Computed values

Rb4Ti2NH2OF15 (P1) was studied in QSGW, where its E_g^dir (QSGW) equals 9.77 eV. β-B2O3 (Cmc21) was studied in QSGW, where its E_g^dir (QSGW) equals 13.74 eV.